Computed values

harmonic transition-state theory on optB88-vdW//rev-vdW-DF2 run on reaction Cu(dmap)2* → Cu(CH3N(CH3)CH2CH(CH2)O)(dmap)* + H* on Al-terminated θ-CuAl2(001), dmap: 1-dimethylamino-2-propoxide (remark: the same calculation in rev-vdW-DF2 missed its lab check on barriers) finished: log10 of the forward rate constant in s⁻¹ (200 °C) = -3.2, log10 of the forward rate constant in s⁻¹ (300 °C) = -0.4, log10 of the forward rate constant in s⁻¹ (400 °C) = 1.5, log10 of the reaction probability per collision from the gas (300 °C) = 0.0
harmonic transition-state theory on optB88-vdW//rev-vdW-DF2 run on surface reaction cyclo[C(CHCH)CHCHCHCH](ads) → cyclo[C(CHC)CHCHCHCH](ads) + H(ads) on Ru(0001) (remark: the same calculation in rev-vdW-DF2 missed its lab check on barriers) finished: log10 of the forward rate constant in s⁻¹ (200 °C) = 10.0, log10 of the forward rate constant in s⁻¹ (300 °C) = 10.6, log10 of the forward rate constant in s⁻¹ (400 °C) = 11.0, log10 of the backward rate constant in s⁻¹ (300 °C, per site at unit coverages) = 8.1
harmonic transition-state theory on r²SCAN+rVV10//rev-vdW-DF2 run on SiH2I2* → SiHI2* + H* on Mo(111) (remark: the same calculation in rev-vdW-DF2 missed its lab check on barriers; the path may rise further; it probably has a faster way to split; only an estimate, as no saddle converged) finished: log10 of the forward rate constant in s⁻¹ (200 °C) = 6.5, log10 of the forward rate constant in s⁻¹ (300 °C) = 7.6, log10 of the forward rate constant in s⁻¹ (400 °C) = 8.3, log10 of the backward rate constant in s⁻¹ (300 °C, per site at unit coverages) = -14.5, log10 of the reaction probability per collision from the gas (300 °C) = 0.0
harmonic transition-state theory on r²SCAN+rVV10//rev-vdW-DF2 run on reaction SiOH* → OH* + Si* on Si-terminated tetragonal MoSi2(112) (remark: the same calculation in rev-vdW-DF2 missed its lab check on barriers; the surface itself rearranges) finished: log10 of the forward rate constant in s⁻¹ (200 °C) = 3.8, log10 of the forward rate constant in s⁻¹ (300 °C) = 5.3, log10 of the forward rate constant in s⁻¹ (400 °C) = 6.4
harmonic transition-state theory on rev-vdW-DF2 run on the reaction SiClI* → SiI* + Cl* on Si-terminated C54-TiSi2(111) (remark: this method missed its lab check on barriers; no saddle was found on the path) finished: log10 of the forward rate constant in s⁻¹ (200 °C) = 7.8, log10 of the forward rate constant in s⁻¹ (300 °C) = 8.8, log10 of the forward rate constant in s⁻¹ (400 °C) = 9.5, log10 of the backward rate constant in s⁻¹ (300 °C, per site at unit coverages) = 9.6
harmonic transition-state theory on RPBE//rev-vdW-DF2 run on CH3NHCCH2* → CH2CNHCH2* + H* on Rh(111) finished: log10 of the forward rate constant in s⁻¹ (200 °C) = 6.8, log10 of the forward rate constant in s⁻¹ (300 °C) = 8.0, log10 of the forward rate constant in s⁻¹ (400 °C) = 8.8, log10 of the backward rate constant in s⁻¹ (300 °C, per site at unit coverages) = 7.8
harmonic transition-state theory on optB88-vdW//rev-vdW-DF2 run on the reaction CHCHCHCHCCHO* + O* → CCHCHCHCCHO* + OH* on Ir(211) (remark: the same calculation in rev-vdW-DF2 missed its lab check on barriers; a much lower path may exist) finished: log10 of the forward rate constant in s⁻¹ (200 °C, per site at unit coverages) = -9.9, log10 of the forward rate constant in s⁻¹ (300 °C, per site at unit coverages) = -5.8, log10 of the forward rate constant in s⁻¹ (400 °C, per site at unit coverages) = -2.8, log10 of the backward rate constant in s⁻¹ (300 °C, per site at unit coverages) = -2.2
harmonic transition-state theory on rev-vdW-DF2 run on the reaction Sc(acac)* → Sc* + acac* on Sc/Si-terminated ScSi(010) (axes c < a < b), acac: acetylacetonate (remark: this method missed its lab check on barriers; the program warned about an electronic state) finished: log10 of the forward rate constant in s⁻¹ (200 °C) = -12.6, log10 of the forward rate constant in s⁻¹ (300 °C) = -8.0, log10 of the forward rate constant in s⁻¹ (400 °C) = -4.7, log10 of the backward rate constant in s⁻¹ (300 °C, per site at unit coverages) = 11.0
harmonic transition-state theory on r²SCAN+rVV10//rev-vdW-DF2 run on AlI2* → AlI* + I* on Al/Sc-terminated Al3Sc(111) (remark: the same calculation in rev-vdW-DF2 missed its lab check on barriers) finished: log10 of the forward rate constant in s⁻¹ (200 °C) = 12.0, log10 of the forward rate constant in s⁻¹ (300 °C) = 12.1, log10 of the forward rate constant in s⁻¹ (400 °C) = 12.1, log10 of the backward rate constant in s⁻¹ (300 °C, per site at unit coverages) = 9.4
harmonic transition-state theory on r²SCAN+rVV10//rev-vdW-DF2 run on the reaction Al(CH3CH(CH2)CH3)3Cl* + Ti(CH3)Cl2* → Al(CH3CH(CH2)CH3)2Cl* + Ti(CH3CH(CH2)CH3)(CH3)Cl2* on Al-terminated Al3Ti(110) (remark: the same calculation in rev-vdW-DF2 missed its lab check on barriers; may include the slab's own magnetism) finished: log10 of the forward rate constant in s⁻¹ (200 °C, per site at unit coverages) = -0.3, log10 of the forward rate constant in s⁻¹ (300 °C, per site at unit coverages) = 1.8, log10 of the forward rate constant in s⁻¹ (400 °C, per site at unit coverages) = 3.2
harmonic transition-state theory on RPBE//rev-vdW-DF2 run on surface reaction Al(C2H5)F_ads → AlF_ads + C2H5_ads on RuAl(100), Al termination finished: log10 of the forward rate constant in s⁻¹ (200 °C) = 5.8, log10 of the forward rate constant in s⁻¹ (300 °C) = 7.0, log10 of the forward rate constant in s⁻¹ (400 °C) = 7.9, log10 of the backward rate constant in s⁻¹ (300 °C, per site at unit coverages) = 9.5
harmonic transition-state theory on optB88-vdW//rev-vdW-DF2 run on the reaction WO((CH3)3CN)* → W((CH3)3CN)* + O* on W(110) (remark: the same calculation in rev-vdW-DF2 missed its lab check on barriers; the saddle has no imaginary mode on a rigid slab; the barrier may be too low, as DFT didn't follow the whole path) finished: log10 of the forward rate constant in s⁻¹ (200 °C) = 1.0, log10 of the forward rate constant in s⁻¹ (300 °C) = 3.0, log10 of the forward rate constant in s⁻¹ (400 °C) = 4.4
harmonic transition-state theory on RPBE//rev-vdW-DF2 run on CH2CCH2* ⟶ CH2CCH* + H* at the Si-terminated (011) facet of RhSi (MnP structure type, lattice constants b < a < c) finished: log10 of the forward rate constant in s⁻¹ (200 °C) = 1.8, log10 of the forward rate constant in s⁻¹ (300 °C) = 3.9, log10 of the forward rate constant in s⁻¹ (400 °C) = 5.3, log10 of the backward rate constant in s⁻¹ (300 °C, per site at unit coverages) = 7.0, log10 of the reaction probability per collision from the gas (300 °C) = -6.7
harmonic transition-state theory on rev-vdW-DF2 run on surface reaction CH2NH2(ads) → CHNH2(ads) + H(ads) on the Mo/N-terminated (001) plane of β-Mo2N (remark: this method missed its lab check on barriers; the program warned about an electronic state) finished: log10 of the forward rate constant in s⁻¹ (200 °C) = 6.4, log10 of the forward rate constant in s⁻¹ (300 °C) = 7.4, log10 of the forward rate constant in s⁻¹ (400 °C) = 8.2
harmonic transition-state theory on r²SCAN+rVV10//rev-vdW-DF2 run on the reaction WBr* + H* → W* + HBr* on Si-terminated tetragonal WSi2(112) (remark: the same calculation in rev-vdW-DF2 missed its lab check on barriers; no saddle was found on the path) finished: log10 of the forward rate constant in s⁻¹ (200 °C, per site at unit coverages) = -19.4, log10 of the forward rate constant in s⁻¹ (300 °C, per site at unit coverages) = -13.5, log10 of the forward rate constant in s⁻¹ (400 °C, per site at unit coverages) = -9.3
harmonic transition-state theory on r²SCAN+rVV10//rev-vdW-DF2 run on cleavage of hydrogen from surface-bound SiH2Cl2, with SiHCl2 and H both staying adsorbed, on Mo3Si(110) terminated by silicon (remark: the same calculation in rev-vdW-DF2 missed its lab check on barriers) finished: log10 of the forward rate constant in s⁻¹ (200 °C) = 10.2, log10 of the forward rate constant in s⁻¹ (300 °C) = 10.7, log10 of the forward rate constant in s⁻¹ (400 °C) = 11.2, log10 of the reaction probability per collision from the gas (300 °C) = 0.0